First-principles data

Fe4Pt3 (I4/mmm); MACE-MPA-0 (machine-learned potential); E_form: -0.18 eV/atom